Calculated properties

Formula, Symmetry, Case, Theory, Result
tetragonal In22 O32 Sn1 Zn1, P-42m, (111) face, r2SCAN+rVV10, surface energy 0.69 J/m²
orthorhombic Cs1 Rb1 Te3 Zr1, Pbcm, -, r²SCAN, atomic volume 44.3 Å^3/atom
monoclinic Ga1 In1 Mg1 N4 Sn1, Pc, (210) face, r²SCAN, surface energy 1.69 J/m²
rhombohedral B2 Mo1 O6 Sc1, R-3, -, HSE06, calculated energy band gap 3.66 eV
trigonal Cu1 Hg1 K1 Si1 Te4, P3_1, -, HSE06, calculated direct band gap 1.18 eV
monoclinic Al4 Li2 Te7, C2, -, r²SCAN, density ρ 4.16 g/cm^3; cohesive energy Ec 3.31 eV/atom
monoclinic S1 Se5, C2/c, -, r2SCAN+rVV10, calculated energy band gap 1.01 eV
orthorhombic Al1 S2 Sb1 Zn2, Cmc2_1, -, r²SCAN, modulus of rigidity (G) 33 GPa; Young's modulus of elasticity 85 GPa
LuYAsTe, R3m, spin-orbit: if heavy, "the Boltzmann equation for a metal (r2SCAN, scaled by Ziman's formula, with PBEsol's spin-orbit correction)", "Ziman resistivity ρe-ph at T = 77 K (r²SCAN plus SOC correction, if any) 4.51 uOhm cm"
tetragonal Mg5 Si3, I4/mcm, (112) face, PBEsol, E_vac − EF 3.36 eV
orthorhombic B6 Li1 Si11, Pmna, -, r²SCAN, heat of formation -0.04 eV/atom
GeN2S2O8F6, P21/c, -, HSE06, calculated energy band gap 3.56 eV